Computed values

α-cristobalite SiO2(101) with 4.9 single silanols per nm², reaction O-H* + Al(OMe)3 → O-Al(OMe)2* + MeOH (first ligand exchange), 1.63 nm² cell / r²SCAN+rVV10 / zero-point correction to the activation barrier (from the adsorbed state): -0.12 eV / zero-point correction to the transition-state energy (relative to the separated reactants): -0.09 eV / zero-point correction to the adsorption energy before reaction: 0.03 eV / zero-point correction to the reaction energy (from the separated reactants to the separated products): 0.00 eV
tetragonal SrTiO3(001) exposing a bare SrO surface plane, etch step SF4(g) → F (on 2 Sr) + F (on 3 Sr and 1 Ti) + SF2 (on 2 O and 2 Sr), with the surface's Ti-O, Sr-O and Sr-O parted (SF4 breaking its S-F bond), A = 1.21 nm² per surface cell / r²SCAN+rVV10 (remark: the path starts from an adduct; the saddle covers only a later part of the step) / zero-point correction to the activation barrier (from the start of the path): -0.01 eV
H-terminated Si0.5Ge0.5(100)-(2×1) with one H per dimer atom, etch step (*Ge)2(*SiH)Ge• + SF6(g) → (*Ge)2(*SiH)GeF + SF5(g) (the dangling bond taking F from SF6), 1.22 nm² slab model / r²SCAN+rVV10 (remark: one random arrangement of the alloy) / zero-point correction to the activation barrier (from the adsorbed state): -0.10 eV / zero-point correction to the transition-state energy (relative to the separated reactants): -0.10 eV / zero-point correction to the adsorption energy before reaction: 0.01 eV / zero-point correction to the reaction energy (from the separated reactants to the separated products): -0.10 eV
clean InAs(110) slab, etch step *InF + F2(g) → *InF-F + F (on 1 As), where F is shared with In (F2 splitting its F-F bond; once the site has reacted with 1 F2), A = 1.57 nm² per surface cell / r²SCAN+rVV10 (remark: the saddle covers only a later part of the step) / zero-point correction to the activation barrier (from the start of the path): -0.01 eV / zero-point correction to the transition-state energy (relative to the separated reactants): 0.02 eV